Simulation summary

- a bilayer of H-MoSTe (S-Mo-Te from the bottom) in AbA CaC stacking, sites lettered from the bottom, anions in capitals: r2SCAN+rVV10 (remark: not checked against measurements; rough, as the gap is nearly or fully closed) stacking energy relative to AbA BcB 13.87 meV per unit cell, electrostatic potential difference (vacuum above minus vacuum below) 2609.6 mV, interlayer charge transfer (electrons moved from the lower to the upper layer) 11.50 ×10¹² cm⁻²